DFT results

With HSE06, we obtain for the point defect Ir_Al in alpha-Al2O3 (charge -1, spin 1/2, about C1 symmetry, nucleus: O with 3 Al at 1.77 to 1.89 Å and 1 Ir at 2.20 Å, 2.2 Å from the atom with the most spin) a principal ¹⁷O hyperfine value (smallest in size) of -85.8 MHz, a principal ¹⁷O hyperfine value (middle in size) of -85.9 MHz, a principal ¹⁷O hyperfine value (largest in size) of -135 MHz and a core-polarization part of the isotropic ¹⁷O hyperfine coupling of 11.9 MHz.
Calculations on the point defect Os_Zn in wurtzite ZnO (charge +3, spin 1/2, about Cs symmetry, nucleus: O with 1 Os at 1.79 Å and 2 Zn at 2.16 Å, 1.79 Å from the atom with the most spin) with HSE06 yield a principal ¹⁷O hyperfine value (smallest in size) of 11.9 MHz, a principal ¹⁷O hyperfine value (middle in size) of 14.6 MHz, a principal ¹⁷O hyperfine value (largest in size) of -61.1 MHz and a core-polarization part of the isotropic ¹⁷O hyperfine coupling of 18.6 MHz.
Calculations on the point defect Mn_Ti in antiferrodistortive SrTiO3 (charge -1, spin 2, about C1 symmetry, nucleus: O with 1 Ti at 1.83 Å, 1 Mn at 2.09 Å and 4 Sr at 2.65 to 2.82 Å, 2.09 Å from the atom with the most spin, mean of 2 alike) with HSE06 (remark: some of the distortion may be the host's own) yield a principal ¹⁷O hyperfine value (smallest in size) of -14.4 MHz, a principal ¹⁷O hyperfine value (middle in size) of -14.5 MHz, a principal ¹⁷O hyperfine value (largest in size) of -19.9 MHz and a core-polarization part of the isotropic ¹⁷O hyperfine coupling of 1.45 MHz.
With HSE06, we obtain for Rh on Zr's site in monoclinic ZrO2 [P21/c] (charge -2, spin 1/2, about C1 symmetry, nucleus: O with 3 Zr at 2.11 to 2.23 Å and 1 Rh at 2.19 Å, 2.19 Å from the atom with the most spin) (remark: this charge is never the stable one) a principal ¹⁷O hyperfine value (smallest in size) of -18.6 MHz, a principal ¹⁷O hyperfine value (middle in size) of -18.7 MHz, a principal ¹⁷O hyperfine value (largest in size) of -25.6 MHz and a core-polarization part of the isotropic ¹⁷O hyperfine coupling of 0.96 MHz.
With HSE06, we obtain for B on Mg's site next to Sc on Mg's site in MgO [Fm-3m] (charge -1, spin 1/2, about Cs symmetry, nucleus: O with 5 Mg at 1.96 to 2.06 Å, 2.73 Å from the atom with the most spin, mean of 2 alike) a principal ¹⁷O hyperfine value (smallest in size) of -34.1 MHz, a principal ¹⁷O hyperfine value (middle in size) of -34.1 MHz, a principal ¹⁷O hyperfine value (largest in size) of -47.8 MHz and a core-polarization part of the isotropic ¹⁷O hyperfine coupling of 2.99 MHz.
Calculations on a P_Si-B_Si pair in zircon-type HfSiO4 (charge -1, spin 1/2, about C1 symmetry, nucleus: O with 1 P at 1.60 Å and 2 Hf at 2.21 to 2.28 Å, 1.6 Å from the atom with the most spin) with HSE06 (remark: this charge is never the stable one) yield a principal ¹⁷O hyperfine value (smallest in size) of -11.6 MHz, a principal ¹⁷O hyperfine value (middle in size) of -11.9 MHz, a principal ¹⁷O hyperfine value (largest in size) of -23.3 MHz and a core-polarization part of the isotropic ¹⁷O hyperfine coupling of 2.32 MHz.
Calculations on a N_O-F_O pair in ZrSiO4 [I41/amd, #141] (charge -1, spin 1/2, about Cs symmetry, nucleus: O with 1 Si at 1.61 Å and 2 Zr at 2.19 to 2.21 Å, 2.21 Å from the atom with the most spin, mean of 2 alike) with HSE06 (remark: this charge is never the stable one) yield a principal ¹⁷O hyperfine value (smallest in size) of 2.25 MHz, a principal ¹⁷O hyperfine value (middle in size) of 7.67 MHz, a principal ¹⁷O hyperfine value (largest in size) of 8.10 MHz and a core-polarization part of the isotropic ¹⁷O hyperfine coupling of 0.64 MHz.
Calculations on a W_Hf-Sc_Hf pair in monoclinic HfO2 [P21/c, #14] (charge 0, spin 1/2, about C1 symmetry, nucleus: O with 1 W at 1.98 Å, 1 Hf at 2.06 Å and 1 Sc at 2.09 Å, 1.98 Å from the atom with the most spin) with HSE06 yield a principal ¹⁷O hyperfine value (smallest in size) of 4.84 MHz, a principal ¹⁷O hyperfine value (middle in size) of 6.24 MHz, a principal ¹⁷O hyperfine value (largest in size) of -8.71 MHz and a core-polarization part of the isotropic ¹⁷O hyperfine coupling of 1.53 MHz.
With HSE06, we obtain for a N_O-Ga_Hf pair in ordered Hf0.5Zr0.5O2 [Pc, #7] (polar orthorhombic phase, Hf and Zr in alternate (001) planes, charge +1, spin 1/2, on the O site with 2 Hf and 1 Zr at a mean 2.11 Å, about C1 symmetry, nucleus: O with 2 Zr at 2.03 to 2.16 Å and 1 Hf at 2.10 Å, 2.61 Å from the atom with the most spin) a principal ¹⁷O hyperfine value (smallest in size) of -3.83 MHz, a principal ¹⁷O hyperfine value (middle in size) of -4.13 MHz, a principal ¹⁷O hyperfine value (largest in size) of -19.5 MHz and a core-polarization part of the isotropic ¹⁷O hyperfine coupling of 4.10 MHz.
With HSE06, we obtain for the point defect Cu_Y in cubic Y2O3 [Ia-3, #206] (charge +1, spin 1/2, on the Y site with 6 O at a mean 2.28 Å, about C1 symmetry, nucleus: O with 1 Cu at 1.90 Å and 3 Y at 2.29 to 2.41 Å, 3.09 Å from the atom with the most spin) a principal ¹⁷O hyperfine value (smallest in size) of 0.77 MHz, a principal ¹⁷O hyperfine value (middle in size) of 1.29 MHz, a principal ¹⁷O hyperfine value (largest in size) of -9.00 MHz and a core-polarization part of the isotropic ¹⁷O hyperfine coupling of 2.74 MHz.
Calculations on As on Ga's site in beta-Ga2O3 [C2/m] (charge +1, spin 1/2, on the Ga site with 4 O at a mean 1.84 Å, about Cs symmetry, nucleus: O with 1 As at 1.80 Å and 2 Ga at 1.96 Å, 1.8 Å from the atom with the most spin) with HSE06 (remark: this charge is never the stable one) yield a principal ¹⁷O hyperfine value (smallest in size) of -126 MHz, a principal ¹⁷O hyperfine value (middle in size) of -126 MHz, a principal ¹⁷O hyperfine value (largest in size) of -225 MHz and a core-polarization part of the isotropic ¹⁷O hyperfine coupling of 25.0 MHz.
Calculations on Ag on Ti's site in rutile TiO2 [P42/mnm] (charge -2, spin 1/2, about C2h symmetry, nucleus: O with 2 Ti at 1.81 to 1.85 Å and 1 Ag at 2.30 Å, 2.3 Å from the atom with the most spin, mean of 2 alike) with HSE06 yield a principal ¹⁷O hyperfine value (smallest in size) of 0.98 MHz, a principal ¹⁷O hyperfine value (middle in size) of 1.11 MHz, a principal ¹⁷O hyperfine value (largest in size) of -9.32 MHz and a core-polarization part of the isotropic ¹⁷O hyperfine coupling of 2.74 MHz.
Calculations on a Zr_La-Si_La pair in hexagonal La2O3 (charge +1, spin 1/2, about Cs symmetry, nucleus: O with 5 La at 2.45 to 2.89 Å, 3.31 Å from the atom with the most spin, mean of 2 alike) with HSE06 (remark: this charge is never the stable one) yield a principal ¹⁷O hyperfine value (smallest in size) of -5.56 MHz, a principal ¹⁷O hyperfine value (middle in size) of -5.63 MHz, a principal ¹⁷O hyperfine value (largest in size) of -9.42 MHz and a core-polarization part of the isotropic ¹⁷O hyperfine coupling of 0.90 MHz.
With HSE06, we obtain for Fe on Ga's site next to O on N's site in wurtzite GaN [P63mc] (charge 0, spin 2, about Cs symmetry, nucleus: O with 3 Ga at 1.96 to 1.98 Å and 1 Fe at 2.20 Å, part of the defect, 2.2 Å from the atom with the most spin) a principal ¹⁷O hyperfine value (smallest in size) of -6.59 MHz, a principal ¹⁷O hyperfine value (middle in size) of -7.75 MHz, a principal ¹⁷O hyperfine value (largest in size) of -11.6 MHz and a core-polarization part of the isotropic ¹⁷O hyperfine coupling of 1.00 MHz.
With HSE06, we obtain for Co on In's site in bixbyite In2O3 [Ia-3] (charge -1, spin 3/2, on the In site with 6 O at a mean 2.19 Å, about C2 symmetry, nucleus: O with 1 Co at 2.09 Å and 3 In at 2.16 to 2.19 Å, 2.09 Å from the atom with the most spin, mean of 2 alike) a principal ¹⁷O hyperfine value (smallest in size) of -10.1 MHz, a principal ¹⁷O hyperfine value (middle in size) of -11.2 MHz, a principal ¹⁷O hyperfine value (largest in size) of -16.8 MHz and a core-polarization part of the isotropic ¹⁷O hyperfine coupling of 1.40 MHz.
With HSE06, we obtain for the point defect Hg_Si in alpha-quartz SiO2 [P3221, #154] (charge +1, spin 3/2, about C1 symmetry, nucleus: O with 1 Si at 1.67 Å, with the most spin, mean of 2 alike) (remark: a lower, rearranged state exists; the ground state is unsure) a principal ¹⁷O hyperfine value (smallest in size) of 28.4 MHz, a principal ¹⁷O hyperfine value (middle in size) of 29.8 MHz, a principal ¹⁷O hyperfine value (largest in size) of -101 MHz and a core-polarization part of the isotropic ¹⁷O hyperfine coupling of 37.2 MHz.